{"compound": "ordered GeSe0.75S0.25", "space_group": "#2", "system": "Re dopant on a Ge site (Re_Ge), chemically ordered alloy, 2i lattice site, coordination shell of 1 S and 2 Se with mean radius 2.53 Å", "method": "DD-RSH-CAM", "distance from the Re atom to its nearest neighbour, S (charge +1) [Å]": 2.37, "displacement of the Re atom from the lattice site (charge +1) [Å]": 0.85, "distance from the Re atom to its nearest neighbour, S (charge 0) [Å]": 2.39, "displacement of the Re atom from the lattice site (charge 0) [Å]": 0.93, "distance from the Re atom to its nearest neighbour, S (charge -1) [Å]": 2.45, "displacement of the Re atom from the lattice site (charge -1) [Å]": 0.92}
{"compound": "Mg monomer at a B step, the kind with triangular microfacets, on Mg(0001)", "method": "transition-state theory on RPBE with r2SCAN+rVV10's prefactor", "remark": "the same calculation in r2SCAN+rVV10 missed its lab check on barriers", "rate per path of hopping along the step's foot (25 °C) [s⁻¹]": 8.3e+09, "rate per path of hopping along the step's foot (100 °C) [s⁻¹]": 2.6e+10, "rate per path of hopping along the step's foot (250 °C) [s⁻¹]": 9.7e+10}
{"compound": "alpha-Al2O3", "space_group": "R-3c", "system": "F on O's site next to Hf on Al's site, charge 0, atom: F with 2 Al at 1.82 to 1.86 Å, 1 Hf at 2.17 Å and 1 O at 2.31 Å, part of the defect", "method": "HSE06 ΔSCF on r2SCAN geometries", "remark": "such values missed their lab check, which had only other elements", "core-level F 1s binding-energy shift (relative to F on O's site at charge +1) [eV]": -1.27}
{"compound": "(CH3)3CNH2 adsorbed on Ru(0001) precovered with 2.9 tmm per nm²", "system": "1.02 nm² cell, tmm: trimethylenemethane", "method": "rev-vdW-DF2", "remark": "this method missed its lab check on clean surfaces", "adsorption energy (negative if bound) [eV]": -0.38}
{"compound": "baddeleyite-type hafnia", "system": "W–La defect pair (W_Hf–La_Hf), charge +2, spin 1/2, about C1 symmetry, nucleus: W with 7 O at 1.83 to 2.23 Å, part of the defect, 4.6 Å from the atom with the most spin", "method": "HSE06", "remark": "transition-metal guests' couplings missed their lab check; the PAW potential made test molecules' isotropic parts too large; the isotropic part lacks core polarization; in a test radical the isotropic part was over 25% off the all-electron value", "isotropic ¹⁸³W hyperfine coupling a [MHz]": -0.14}
{"compound": "gaseous GeMe3(NiPr2)⁺", "system": "doublet, cation of: (diisopropylamino)trimethylgermane", "method": "ωB97X-D3(BJ)", "zero-point energy [eV]": 8.379}
{"compound": "a free-standing (110) film of 6 cation layers cut from tetragonal (P42/nmc) ZrO2", "system": "indexed on a 3.6 × 3.6 × 5.2 Å cell, with 2 × (O replaced by 2 F) on each face per 26 Å² cell", "method": "r2SCAN on r2SCAN+rVV10 geometries", "remark": "not checked against measurements; the bare film is only metastable; it may have no barrier to the lower form; only metastable", "energy change from the bare film (per O replaced by 2 F, taking up HF and giving off H2O, negative if favorable) [eV]": -2.761}
{"compound": "gas-phase dissociative ionization e⁻ + VHEt3 → VHEt2⁺ (rearranged) + C2H5 + 2 e⁻", "method": "CCSD(T)//ωB97X-D3(BJ)", "remark": "not checked against measurements; some of this molecule's thresholds have a large triples correction; a ground state's spin is unsure", "thermochemical threshold energy at 0 K [eV]": 8.68}